First-principles data

Calculations on the (121) face of LaMoO3 in Pnma, orthorhombic with PET-MAD, on structures that it relaxed and DFT didn't (remark: on (121), next to La and Mo) yield a dissociative adsorption energy of N2 with fragments on neighboring sites, relaxed and evaluated with a machine-learned potential of -2.12 eV.